Compound  Symmetry  Theory  Remark  Result
Al2Cu2Se3Te  C2  r2SCAN meta-GGA  -  rms displacement at 298 K (Cu, a) 0.127 Å; rms displacement at 298 K (Cu, b) 0.131 Å; rms displacement at 298 K (Cu, c) 0.130 Å; rms displacement at 298 K (Al, a) 0.097 Å; rms displacement at 298 K (Al, b) 0.099 Å; rms displacement at 298 K (Al, c) 0.100 Å
La8IrPt2  C2/m  r2SCAN meta-GGA  -  field gradient Vzz (Ir) -16.8 ×10²¹ V/m²; field gradient's asymmetry (Ir) 0.52; quadrupole coupling size (Ir) 331 MHz; highest NQR line (Ir) 173 MHz; field gradient Vzz (Pt) 21.4 ×10²¹ V/m²; field gradient's asymmetry (Pt) 0.32
Cs2CeHgCl6  Pmmn  r2SCAN+rVV10  -  field gradient Vzz (Hg) 4.46 ×10²¹ V/m²; field gradient's asymmetry (Hg) 0.87
Mo/Cd2SeTe(001) interface  -  r2SCAN with HSE06 band edges  this method failed a lab check: a barrier's change between two contacts on one III–V crystal; this method failed a lab check: a barrier's change between two nitrides or other such compounds on Si or Ge  electron barrier 0.11 eV; hole barrier 0.98 eV
BaPbOsO6  P312  r2SCAN shifted to the HSE06 gap + SOC  -  refractive index at 589 nm 1.63
Zr2Mn2In  Cmmm  r2SCAN + SOC  -  orbital moments (spins along b, Mn) 0.000 μB; orbital moments (spins along c, Mn) 0.004 μB
BCo5Si2  I4/mcm  r2SCAN + SOC  -  orbital moments (spins along c, B) -0.003 μB; orbital moments (spins along a, B) -0.001 μB
Pd8AuP2  C2/m  r2SCAN meta-GGA  -  field gradient Vzz (Au) -2.06 ×10²¹ V/m²; field gradient's asymmetry (Au) 0.34; quadrupole coupling size (Au) 27.3 MHz; highest NQR line (Au) 13.9 MHz